Relaxed structures from a DFT study of Ir on Mg's site in MgZnSe2 (P-4m2)

They can include metastable forms and reference structures, such as a clean host or a free molecule. Learned potentials proposed many of the starting structures, and made any amorphous part.

A periodic cell (IrMg11Se24Zn12, charge +1, net moment 2 μB), relaxed in HSE06:
48
Lattice="-4.0806 -8.1612 -5.8158 4.0806 -8.1612 5.8158 -8.1612 4.0806 5.8158" pbc="T T T"
Zn -2.043 -6.154 -2.903
Zn -6.222 -6.129 -2.844
Se -2.079 -4.074 -1.551
Se -2.045 -12.201 -1.511
Se -6.115 -8.166 -1.501
Se -2.039 -8.143 -1.468
Se -6.175 -4.08 -1.504
Ir -0.007 -16.306 -0.003
Mg -0.003 -12.265 0.005
Mg -4.092 -12.217 0.002
Mg -4.091 -8.188 0.05
Mg -8.223 -4.113 0.025
Mg -4.11 -4.099 0
Se -0.101 -14.405 1.516
Se 0.011 -10.209 1.548
Se -8.13 -6.149 1.522
Se -4.069 -6.13 1.531
Se 0.014 -6.059 1.504
Se -8.189 -2.055 1.505
Se -4.063 -2.038 1.49
Se 0.111 -1.897 1.48
Se -4.107 -10.23 1.584
Zn -6.178 -10.222 2.926
Zn -2.039 -10.196 2.929
Zn -6.098 -6.153 2.921
Zn -2.024 -6.107 2.898
Zn -6.124 -2.086 2.877
Zn -2.034 -1.981 2.875
Zn -10.097 -6.069 2.961
Se -1.999 -4.035 4.237
Se -6.263 -12.366 4.314
Se -6.123 -8.201 4.316
Se -1.976 -8.144 4.291
Se 2.167 -8.061 4.292
Se -6.12 -4.103 4.283
Se -6.123 -0.049 4.271
Mg -4.047 -8.188 5.784
Mg 0.059 -8.141 5.825
Mg -8.131 -4.066 5.838
Mg -4.052 -4.072 5.753
Mg -8.17 0.048 5.757
Mg -4.092 -0.012 5.803
Se -4.09 -6.123 7.273
Se -0.028 -6.101 7.332
Se -4.075 -2.055 7.306
Zn -2.086 -6.235 8.656
Zn -6.077 -6.115 8.701
Zn -6.101 -1.928 8.664

A periodic cell (IrMg11Se24Zn12, net moment 3 μB), relaxed in HSE06:
48
Lattice="-4.0806 -8.1612 -5.8158 4.0806 -8.1612 5.8158 -8.1612 4.0806 5.8158" pbc="T T T"
Zn -6.115 -6.13 -2.91
Se -2.046 -12.236 -1.535
Se -6.122 -8.164 -1.521
Se -2.042 -8.161 -1.522
Se -6.139 -4.087 -1.52
Se -2.059 -4.084 -1.535
Mg -4.078 -12.241 -0.001
Mg -4.084 -8.17 0.002
Mg -8.191 -4.086 0.006
Mg -4.094 -4.086 -0.004
Se -0.005 -14.328 1.492
Se -4.082 -10.208 1.532
Se 0.002 -10.216 1.513
Se -8.162 -6.126 1.52
Se -4.074 -6.126 1.52
Se 0.007 -6.104 1.509
Se -8.163 -2.042 1.516
Se -4.08 -2.046 1.516
Se -0.004 -1.988 1.489
Zn -6.131 -10.202 2.915
Zn -2.032 -10.207 2.909
Zn -10.207 -6.107 2.895
Zn -6.117 -6.124 2.905
Zn -2.028 -6.124 2.904
Zn -10.206 -2.05 2.894
Zn -6.121 -2.043 2.903
Zn -2.038 -2.029 2.896
Se -6.176 -12.241 4.315
Se -6.109 -8.162 4.296
Se -2.006 -8.162 4.295
Se 2.088 -8.16 4.308
Se -6.119 -4.082 4.293
Se -2.029 -4.076 4.282
Se -6.124 0.002 4.287
Mg -8.162 -8.184 5.795
Mg -4.058 -8.165 5.807
Mg 0.035 -8.156 5.833
Ir 4.075 -8.159 5.812
Mg -8.16 -4.08 5.816
Mg -4.069 -4.08 5.806
Mg -8.172 0.027 5.791
Mg -4.086 -0.003 5.811
Se -4.081 -6.123 7.327
Se -0.002 -6.112 7.344
Se -4.079 -2.043 7.332
Zn -6.116 -6.119 8.719
Zn -2.053 -6.114 8.725
Zn -6.115 -2.04 8.722

A periodic cell (IrMg11Se24Zn12, charge -1, net moment 2 μB), relaxed in HSE06 with forces of up to 0.20 eV/Å left:
48
Lattice="-4.0806 -8.1612 -5.8158 4.0806 -8.1612 5.8158 -8.1612 4.0806 5.8158" pbc="T T T"
Zn -2.116 -10.191 -2.949
Zn -6.054 -6.12 -2.896
Zn -1.986 -6.133 -2.824
Se -2.044 -12.277 -1.575
Se -6.113 -8.166 -1.499
Se -2.023 -8.196 -1.479
Se -6.172 -4.079 -1.473
Se -2.031 -4.059 -1.497
Mg -4.043 -12.267 0.002
Mg -4.076 -8.178 0.025
Mg -8.164 -8.148 0.004
Mg -8.288 -4.076 -0.005
Mg -4.091 -4.065 0.006
Mg 0.004 -3.929 0.021
Se -0.036 -10.299 1.433
Se 0.003 -1.817 1.423
Se -4.085 -10.23 1.539
Se -8.175 -6.112 1.532
Se -4.076 -6.119 1.532
Se -0.006 -6.069 1.452
Se -8.143 -2.047 1.54
Se -4.05 -2.027 1.533
Se 0.096 -14.33 1.619
Zn -2.017 -10.226 2.908
Zn -6.131 -6.132 2.914
Zn -2.006 -6.13 2.901
Zn -6.095 -2.019 2.912
Zn -1.951 -2.018 2.866
Zn -6.135 -10.284 2.952
Se 2.022 -8.26 4.127
Se -6.108 -8.188 4.287
Se -1.979 -8.173 4.298
Se -6.106 -4.079 4.297
Se -2.002 -4.074 4.279
Se -6.123 0.027 4.297
Se -6.329 -12.23 4.409
Mg -8.173 -8.336 5.78
Mg -4.045 -8.194 5.79
Mg 0.13 -8.153 5.809
Ir 3.769 -7.911 5.777
Mg -8.142 -4.101 5.837
Mg -4.047 -4.086 5.8
Se -4.042 -6.147 7.293
Se -4.064 -2.044 7.313
Se 0.027 -6.124 7.369
Zn -6.135 -6.206 8.606
Zn -6.127 -2.091 8.68
Zn -2.045 -6.037 8.774

A periodic cell (IrMg11Se24Zn12, charge -2, net moment 1 μB), relaxed in HSE06 with forces of up to 0.23 eV/Å left:
48
Lattice="-4.0806 -8.1612 -5.8158 4.0806 -8.1612 5.8158 -8.1612 4.0806 5.8158" pbc="T T T"
Zn -2.19 -6.132 -2.934
Zn -6.112 -5.99 -2.882
Se -1.992 -12.257 -1.467
Se -6.137 -8.051 -1.509
Se -2.02 -8.126 -1.452
Se -2.117 -4.053 -1.528
Se -6.218 -4.008 -1.434
Mg 0.034 -12.403 0.05
Mg -4.106 -8.206 0.015
Mg -8.372 -4.096 -0.014
Mg -4.128 -4.078 0.048
Mg -0.058 -3.938 -0.006
Mg 0.014 -8.164 0.068
Ir -0.624 -0.335 0.181
Se -0.093 -14.498 1.469
Se -0.036 -10.275 1.501
Se -4.016 -6.155 1.544
Se -8.073 -6.123 1.528
Se -0.031 -6.051 1.464
Se -8.253 -2.07 1.549
Se -4.103 -10.239 1.56
Se -4.21 -2.055 1.552
Se 0.235 -2.094 1.658
Zn -1.978 -1.067 2.125
Zn 2.021 -10.157 2.9
Zn -6.046 -6.153 2.925
Zn -6.208 -2.062 2.944
Zn -6.154 -10.337 3.003
Zn -2.047 -10.149 2.955
Zn -10.039 -6.099 3.013
Zn -1.984 -6.077 3.039
Se 2.012 -8.035 4.1
Se -6.088 -8.211 4.32
Se -6.121 -4.115 4.341
Se -2.023 -4.004 4.252
Se -6.174 0.008 4.289
Se -1.929 -8.156 4.381
Se -6.46 -12.279 4.469
Mg -4.018 -8.197 5.826
Mg -3.989 -4.111 5.779
Mg -0.052 -4.113 5.787
Mg -4.11 0.014 5.777
Mg 0.292 -8.163 5.902
Se -4.097 -6.145 7.328
Se -4.032 -2.027 7.28
Se -0.032 -6.095 7.4
Zn -6.109 -1.92 8.599
Zn -2.087 -6.029 8.788

A periodic cell (IrMg11Se24Zn12, charge -3), relaxed in HSE06:
48
Lattice="-4.0806 -8.1612 -5.8158 4.0806 -8.1612 5.8158 -8.1612 4.0806 5.8158" pbc="T T T"
Zn -2.231 -6.153 -2.944
Zn -6.087 -6.006 -2.916
Se -2.228 -4.094 -1.59
Se -6.17 -8.062 -1.523
Se -6.25 -4.02 -1.457
Se -1.945 -12.248 -1.427
Se -1.986 -8.072 -1.372
Mg -0.233 -3.219 -0.251
Mg -4.134 -8.218 0.001
Mg -8.379 -4.117 -0.008
Mg 0.06 -12.401 0.109
Mg -4.17 -4.09 0.057
Ir -0.574 -0.6 0.11
Mg 0.03 -8.031 0.161
Se -0.086 -14.525 1.447
Se -0.012 -5.85 1.404
Se -0.063 -10.228 1.466
Se -8.033 -6.128 1.549
Se -8.275 -2.081 1.542
Se -4.131 -10.256 1.565
Se -4.005 -6.173 1.552
Se -4.264 -2.089 1.59
Se 0.288 -2.113 1.907
Zn -1.96 -1.128 2.095
Zn -2.053 -10.154 2.938
Zn 1.989 -10.182 2.887
Zn -6.195 -10.378 3.018
Zn -6.013 -6.162 2.956
Zn -1.893 -6.075 2.982
Zn -6.258 -2.062 2.98
Zn -9.934 -6.042 3.109
Se 2.071 -8.085 4.06
Se -6.073 -8.237 4.336
Se -2.037 -4.044 4.285
Se -6.24 0.011 4.327
Se -1.874 -8.163 4.357
Se -6.137 -4.123 4.378
Se -6.455 -12.372 4.454
Mg -3.97 -8.222 5.801
Mg -4.001 -4.128 5.809
Mg -0.031 -4.122 5.772
Mg -4.146 0.016 5.779
Mg 0.392 -8.272 5.879
Se -4.095 -6.19 7.317
Se 0.004 -6.145 7.338
Se -4.056 -2.026 7.287
Zn -6.172 -1.913 8.621
Zn -2.038 -6.102 8.74

A periodic cell (IrMg11Se24Zn12, charge +1), relaxed in HSE06:
48
Lattice="-4.0806 -8.1612 -5.8158 4.0806 -8.1612 5.8158 -8.1612 4.0806 5.8158" pbc="T T T"
Se -4.009 -6.303 -4.192
Zn -1.983 -10.14 -2.819
Zn -6.159 -6.157 -2.832
Se -2.029 -12.25 -1.522
Se -6.128 -8.161 -1.45
Se -6.211 -4.101 -1.489
Se -2.074 -4.064 -1.501
Se -2.018 -8.166 -1.391
Mg -4.067 -12.24 0.005
Mg -8.321 -4.088 0.007
Mg -4.138 -4.09 0.016
Mg -0.013 -3.938 -0.006
Mg -4.094 -8.186 0.085
Se -0.007 -10.284 1.505
Se -8.188 -6.11 1.529
Se -4.081 -6.118 1.549
Se 0.026 -6.04 1.498
Se -8.182 -2.041 1.505
Se -4.069 -2.023 1.505
Se 0.044 -1.775 1.522
Se -4.097 -10.25 1.585
Zn -6.195 -10.177 2.873
Zn -2.023 -10.229 2.929
Zn -6.134 -6.12 2.912
Zn -2.014 -6.113 2.89
Zn -6.131 -2.04 2.881
Zn -2.072 -1.97 2.927
Zn -10.098 -2.079 3.037
Se 2.214 -8.218 4.158
Se -1.98 -4.046 4.242
Se -6.399 -12.278 4.296
Se -6.118 -8.183 4.289
Se -1.922 -8.162 4.268
Se -6.13 -4.072 4.274
Se -6.161 0.014 4.267
Mg -4.016 -8.214 5.728
Mg -4.053 -4.072 5.723
Mg -8.139 -8.287 5.822
Mg 0.133 -8.159 5.793
Ir 3.966 -8.077 5.81
Mg -4.136 0.04 5.799
Mg -8.102 -4.083 5.878
Se -4.067 -6.148 7.201
Se -4.08 -2.036 7.25
Se 0.016 -6.123 7.34
Zn -6.072 -6.238 8.588
Zn -2.098 -6.175 8.636
Zn -6.076 -1.976 8.639

A periodic cell (IrMg11Se24Zn12, charge +3), relaxed in DD-RSH-CAM with forces of up to 0.15 eV/Å left:
48
Lattice="-4.0806 -8.1612 -5.8158 4.0806 -8.1612 5.8158 -8.1612 4.0806 5.8158" pbc="T T T"
Zn -6.274 -6.174 -2.843
Se -2.089 -12.185 -1.511
Se -6.093 -8.182 -1.509
Se -2.047 -8.17 -1.469
Se -6.162 -4.112 -1.548
Se -2.108 -4.148 -1.54
Mg -4.13 -12.186 0.005
Mg -4.14 -4.138 -0.007
Ir -0.011 -0.003 0.001
Mg -4.087 -8.189 0.053
Mg -8.118 -4.1 0.068
Se -0.013 -14.436 1.38
Se -0.01 -1.891 1.373
Se 0.003 -10.215 1.547
Se -8.124 -6.157 1.486
Se -4.068 -6.14 1.509
Se 0.032 -6.1 1.534
Se -4.113 -2.069 1.451
Se -8.139 -2.021 1.461
Se -4.099 -10.222 1.58
Zn -2.044 -10.188 2.942
Zn -6.158 -10.022 2.868
Zn -6.083 -6.096 2.909
Zn -2.042 -6.109 2.891
Zn -10.054 -2.118 2.938
Zn -6.122 -2.077 2.896
Zn -2.199 -2.009 2.928
Zn -10.041 -6.061 2.952
Se -2.009 -4.047 4.244
Se -6.089 -8.116 4.347
Se -1.95 -8.137 4.292
Se -6.131 -4.079 4.305
Se -6.108 -0.039 4.314
Se -6.305 -12.24 4.422
Se 2.203 -8.157 4.415
Mg -8.165 -8.084 5.732
Mg -4.062 -4.065 5.741
Mg -8.185 -0.08 5.709
Mg -4.005 -8.141 5.78
Mg -8.131 -4.08 5.836
Mg -4.064 -0.026 5.803
Mg -0.033 -8.134 5.914
Se -4.076 -6.089 7.284
Se -0.062 -6.058 7.342
Se -4.062 -2.066 7.31
Zn -6.077 -6.289 8.627
Zn -6.067 -1.877 8.647
Zn -2.111 -6.268 8.682

A periodic cell (IrMg11Se24Zn12, charge +2, net moment 1 μB), relaxed in DD-RSH-CAM:
48
Lattice="-4.0806 -8.1612 -5.8158 4.0806 -8.1612 5.8158 -8.1612 4.0806 5.8158" pbc="T T T"
Zn -6.219 -6.172 -2.829
Se -2.053 -12.224 -1.503
Se -6.117 -8.175 -1.458
Se -6.187 -4.11 -1.505
Se -2.093 -4.112 -1.509
Se -2.035 -8.169 -1.42
Mg -4.095 -12.218 0.007
Mg -8.231 -4.096 0.024
Mg -4.14 -4.12 0.013
Mg -4.09 -8.189 0.074
Se 0.007 -14.477 1.514
Se 0.01 -10.256 1.526
Se -8.167 -6.131 1.5
Se -4.076 -6.134 1.53
Se 0.031 -6.078 1.513
Se -8.171 -2.037 1.472
Se -4.092 -2.049 1.476
Se 0.003 -1.841 1.484
Se -4.087 -10.239 1.574
Zn -2.025 -10.215 2.938
Zn -6.173 -10.098 2.853
Zn -6.117 -6.114 2.91
Zn -2.026 -6.12 2.895
Zn -6.136 -2.062 2.887
Zn -2.149 -1.998 2.948
Zn -10.099 -6.065 2.98
Zn -10.089 -2.104 2.982
Se -6.342 -12.262 4.305
Se -6.107 -8.158 4.323
Se -1.925 -8.158 4.293
Se 2.246 -8.182 4.287
Se -6.134 -4.079 4.295
Se -1.996 -4.059 4.259
Se -6.145 -0.013 4.296
Mg -4.01 -8.185 5.749
Mg -4.063 -4.074 5.731
Mg -8.149 -8.202 5.789
Mg 0.074 -8.155 5.847
Ir 4.068 -8.152 5.812
Mg -8.185 0.031 5.773
Mg -4.112 0.01 5.801
Mg -8.118 -4.089 5.858
Se -4.076 -6.127 7.228
Se -0.012 -6.101 7.327
Se -4.074 -2.051 7.263
Zn -6.064 -6.256 8.626
Zn -2.1 -6.237 8.637
Zn -6.066 -1.931 8.646

A periodic cell (IrMg11Se24Zn12, charge +1, net moment 2 μB), relaxed in DD-RSH-CAM:
48
Lattice="-4.0806 -8.1612 -5.8158 4.0806 -8.1612 5.8158 -8.1612 4.0806 5.8158" pbc="T T T"
Zn -2.044 -6.152 -2.9
Zn -6.226 -6.128 -2.84
Se -2.045 -12.201 -1.495
Se -6.114 -8.166 -1.485
Se -2.038 -8.141 -1.452
Se -6.174 -4.078 -1.489
Se -2.078 -4.07 -1.536
Ir -0.005 -16.307 -0.002
Mg -0.005 -12.264 0.008
Mg -4.093 -12.216 0.002
Mg -8.22 -4.114 0.025
Mg -4.109 -4.098 0
Mg -4.091 -8.188 0.051
Se -0.105 -14.4 1.509
Se 0.011 -10.209 1.532
Se -8.13 -6.15 1.507
Se -4.07 -6.128 1.516
Se 0.011 -6.059 1.488
Se -8.191 -2.056 1.49
Se -4.061 -2.035 1.475
Se 0.118 -1.901 1.469
Se -4.107 -10.229 1.569
Zn -6.178 -10.224 2.926
Zn -2.038 -10.196 2.928
Zn -6.098 -6.155 2.922
Zn -2.025 -6.106 2.898
Zn -6.123 -2.087 2.874
Zn -2.032 -1.981 2.875
Zn -10.092 -6.069 2.966
Se -6.257 -12.374 4.324
Se -6.126 -8.205 4.331
Se -1.978 -8.144 4.305
Se 2.162 -8.056 4.301
Se -6.121 -4.103 4.296
Se -2 -4.035 4.252
Se -6.122 -0.05 4.284
Mg -4.049 -8.188 5.783
Mg 0.057 -8.139 5.822
Mg -8.131 -4.065 5.839
Mg -4.053 -4.073 5.752
Mg -8.168 0.047 5.756
Mg -4.091 -0.014 5.803
Se -4.091 -6.124 7.256
Se -0.027 -6.102 7.316
Se -4.075 -2.056 7.291
Zn -2.086 -6.239 8.652
Zn -6.078 -6.112 8.701
Zn -6.102 -1.925 8.661

A periodic cell (IrMg11Se24Zn12, net moment 3 μB), relaxed in DD-RSH-CAM with forces of up to 0.12 eV/Å left:
48
Lattice="-4.0806 -8.1612 -5.8158 4.0806 -8.1612 5.8158 -8.1612 4.0806 5.8158" pbc="T T T"
Zn -6.123 -6.13 -2.908
Se -2.046 -12.235 -1.517
Se -6.121 -8.164 -1.501
Se -2.04 -8.161 -1.5
Se -6.133 -4.087 -1.507
Se -2.058 -4.086 -1.518
Mg -4.078 -12.239 -0.001
Mg -4.081 -8.168 0.005
Mg -8.176 -4.085 0.006
Mg -4.091 -4.087 -0.002
Se -0.005 -14.297 1.489
Se -4.081 -10.207 1.514
Se 0.001 -10.209 1.502
Se -8.159 -6.126 1.504
Se -4.077 -6.125 1.505
Se 0.006 -6.112 1.498
Se -8.161 -2.039 1.5
Se -4.083 -2.046 1.502
Se -0.002 -2.021 1.486
Zn -6.13 -10.199 2.909
Zn -2.035 -10.205 2.91
Zn -10.201 -6.108 2.9
Zn -6.117 -6.121 2.906
Zn -2.031 -6.122 2.903
Zn -10.202 -2.051 2.898
Zn -6.123 -2.044 2.905
Zn -2.042 -2.032 2.901
Se -6.145 -12.242 4.318
Se -6.11 -8.16 4.308
Se -2.015 -8.16 4.307
Se 2.056 -8.16 4.31
Se -6.12 -4.082 4.308
Se -2.03 -4.077 4.3
Se -6.123 -0.002 4.304
Mg -8.16 -8.168 5.796
Mg -4.062 -8.165 5.805
Mg 0.018 -8.157 5.831
Ir 4.074 -8.159 5.811
Mg -8.158 -4.081 5.817
Mg -4.073 -4.08 5.804
Mg -8.171 0.009 5.793
Mg -4.086 0 5.811
Se -4.079 -6.122 7.305
Se -0.005 -6.112 7.327
Se -4.077 -2.041 7.309
Zn -6.113 -6.125 8.714
Zn -2.053 -6.122 8.722
Zn -6.112 -2.035 8.716

A periodic cell (IrMg11Se24Zn12, charge -1, net moment 2 μB), relaxed in DD-RSH-CAM:
48
Lattice="-4.0806 -8.1612 -5.8158 4.0806 -8.1612 5.8158 -8.1612 4.0806 5.8158" pbc="T T T"
Zn -2.109 -10.193 -2.943
Zn -6.057 -6.114 -2.89
Zn -1.983 -6.131 -2.824
Se -2.041 -12.28 -1.555
Se -6.114 -8.166 -1.484
Se -2.024 -8.196 -1.464
Se -6.169 -4.076 -1.454
Se -2.031 -4.061 -1.48
Mg -4.043 -12.267 0.002
Mg -4.077 -8.176 0.025
Mg -8.164 -8.147 0.003
Mg -8.28 -4.076 -0.004
Mg -4.09 -4.066 0.008
Mg 0.005 -3.937 0.021
Se -0.036 -10.287 1.423
Se -0.009 -6.072 1.435
Se 0.005 -1.849 1.427
Se -4.081 -10.228 1.521
Se -8.172 -6.113 1.518
Se -4.076 -6.118 1.518
Se -8.139 -2.046 1.526
Se -4.05 -2.027 1.519
Se 0.095 -14.298 1.616
Zn -6.13 -10.281 2.946
Zn -2.018 -10.228 2.909
Zn -6.131 -6.132 2.914
Zn -2.006 -6.128 2.9
Zn -6.094 -2.019 2.913
Zn -1.954 -2.023 2.872
Se 1.986 -8.26 4.129
Se -6.107 -8.187 4.3
Se -1.992 -8.173 4.306
Se -6.105 -4.079 4.311
Se -2.003 -4.077 4.298
Se -6.122 0.025 4.311
Se -6.296 -12.232 4.405
Mg -8.167 -8.313 5.786
Mg -4.048 -8.196 5.79
Mg 0.105 -8.158 5.803
Ir 3.774 -7.917 5.775
Mg -8.141 -4.1 5.834
Mg -4.048 -4.085 5.8
Se -4.043 -6.148 7.276
Se 0.029 -6.129 7.349
Se -4.064 -2.042 7.299
Zn -6.136 -6.212 8.606
Zn -6.133 -2.088 8.675
Zn -2.042 -6.042 8.768

A periodic cell (IrMg11Se24Zn12, charge -2, net moment 1 μB), relaxed in DD-RSH-CAM with forces of up to 0.12 eV/Å left:
48
Lattice="-4.0806 -8.1612 -5.8158 4.0806 -8.1612 5.8158 -8.1612 4.0806 5.8158" pbc="T T T"
Zn -2.185 -6.129 -2.929
Zn -6.111 -5.99 -2.881
Se -6.135 -8.053 -1.494
Se -2.113 -4.05 -1.509
Se -1.992 -12.255 -1.449
Se -2.02 -8.125 -1.437
Se -6.216 -4.007 -1.417
Mg -4.106 -8.207 0.015
Mg -8.369 -4.095 -0.013
Mg -4.127 -4.079 0.049
Mg -0.054 -3.954 -0.001
Mg 0.035 -12.401 0.053
Mg 0.015 -8.165 0.066
Ir -0.629 -0.341 0.178
Se -0.088 -14.48 1.467
Se -0.037 -10.273 1.485
Se -4.102 -10.237 1.545
Se -4.016 -6.156 1.529
Se -8.075 -6.123 1.514
Se -0.033 -6.06 1.452
Se -8.25 -2.069 1.536
Se -4.211 -2.058 1.539
Se 0.233 -2.112 1.647
Zn -1.973 -1.087 2.139
Zn 2.017 -10.157 2.897
Zn -6.047 -6.153 2.925
Zn -6.208 -2.062 2.946
Zn -6.154 -10.334 2.999
Zn -2.046 -10.15 2.954
Zn -10.042 -6.1 3.015
Zn -1.984 -6.069 3.038
Se 1.995 -8.03 4.102
Se -6.088 -8.21 4.333
Se -2.023 -3.986 4.259
Se -6.172 0.009 4.302
Se -1.936 -8.153 4.391
Se -6.119 -4.115 4.355
Se -6.444 -12.278 4.475
Mg -4.02 -8.197 5.826
Mg -3.988 -4.108 5.777
Mg -0.053 -4.11 5.785
Mg -4.108 0.014 5.776
Mg 0.282 -8.167 5.896
Se -4.098 -6.143 7.313
Se -4.032 -2.026 7.265
Se -0.03 -6.098 7.383
Zn -6.11 -1.913 8.598
Zn -2.086 -6.03 8.785

A periodic cell (IrMg11Se24Zn12, charge -3), relaxed in DD-RSH-CAM:
48
Lattice="-4.0806 -8.1612 -5.8158 4.0806 -8.1612 5.8158 -8.1612 4.0806 5.8158" pbc="T T T"
Zn -2.229 -6.154 -2.943
Zn -6.087 -6.01 -2.918
Se -2.23 -4.096 -1.574
Se -6.17 -8.067 -1.511
Se -1.945 -12.246 -1.409
Se -1.987 -8.071 -1.355
Se -6.25 -4.022 -1.444
Mg -0.236 -3.226 -0.241
Mg -4.135 -8.219 0
Mg -8.379 -4.117 -0.01
Mg 0.06 -12.403 0.113
Mg -4.171 -4.092 0.058
Ir -0.582 -0.619 0.104
Mg 0.03 -8.031 0.164
Se -0.085 -14.523 1.436
Se -0.013 -5.851 1.389
Se -0.057 -10.228 1.455
Se -4.007 -6.174 1.538
Se -8.032 -6.128 1.534
Se -8.275 -2.081 1.528
Se -4.131 -10.254 1.551
Se -4.274 -2.093 1.578
Se 0.299 -2.108 1.893
Zn -1.957 -1.158 2.107
Zn -2.051 -10.154 2.937
Zn 1.993 -10.179 2.895
Zn -6.195 -10.377 3.017
Zn -6.014 -6.162 2.958
Zn -1.895 -6.066 2.979
Zn -6.264 -2.06 2.987
Zn -9.928 -6.043 3.116
Se 2.072 -8.076 4.069
Se -6.074 -8.237 4.349
Se -2.038 -4.025 4.29
Se -6.242 0.017 4.341
Se -1.877 -8.158 4.369
Se -6.138 -4.124 4.393
Se -6.447 -12.37 4.461
Mg -3.971 -8.221 5.801
Mg -4 -4.124 5.807
Mg -0.034 -4.119 5.77
Mg -4.145 0.018 5.777
Mg 0.39 -8.277 5.873
Se -4.094 -6.187 7.302
Se 0.006 -6.148 7.318
Se -4.056 -2.023 7.272
Zn -6.171 -1.905 8.619
Zn -2.036 -6.1 8.737

A periodic cell (IrMg11Se24Zn12, charge +1), relaxed in DD-RSH-CAM:
48
Lattice="-4.0806 -8.1612 -5.8158 4.0806 -8.1612 5.8158 -8.1612 4.0806 5.8158" pbc="T T T"
Se -3.944 -6.271 -4.183
Zn -6.139 -6.154 -2.852
Se -2.029 -12.249 -1.515
Se -6.118 -8.159 -1.451
Se -6.219 -4.104 -1.479
Se -2.066 -4.061 -1.474
Se -2.011 -8.177 -1.364
Mg -4.068 -12.242 0.005
Mg -8.312 -4.088 0.023
Mg -4.144 -4.092 0.011
Mg -4.097 -8.192 0.09
Se -0.022 -10.285 1.482
Se -8.18 -6.12 1.517
Se -4.082 -6.118 1.534
Se 0.027 -6.03 1.482
Se -8.167 -2.039 1.498
Se -4.063 -2.022 1.481
Se 0.055 -1.748 1.454
Se -4.117 -10.259 1.582
Zn -6.206 -10.193 2.901
Zn -2.034 -10.235 2.923
Zn -6.132 -6.124 2.915
Zn -2.014 -6.102 2.884
Zn -6.115 -2.042 2.88
Zn -2.055 -1.961 2.901
Zn -10.146 -6.051 2.981
Zn -10.059 -2.077 3.071
Se 2.162 -8.274 4.141
Se -1.972 -4.033 4.243
Se -6.12 -8.186 4.308
Se -1.941 -8.161 4.263
Se -6.126 -4.073 4.288
Se -6.149 0.008 4.283
Se -6.42 -12.278 4.381
Mg -4.016 -8.214 5.729
Mg -4.045 -4.07 5.718
Mg -8.142 -8.277 5.825
Mg 0.098 -8.161 5.777
Ir 3.892 -8.015 5.807
Mg -4.121 0.027 5.799
Mg -8.164 0.148 5.807
Mg -8.093 -4.079 5.886
Se -4.058 -6.148 7.185
Se -4.082 -2.045 7.248
Se 0.013 -6.127 7.331
Zn -6.083 -6.275 8.56
Zn -2.105 -6.166 8.662
Zn -6.082 -1.992 8.65
